Simulation summary

[DFT-PBE] Pd4BiAs2PBr4 [P1], 2 + 2 superlattice: Bi–neighbour distance averaged over the 4 closest atoms = 2.766 Å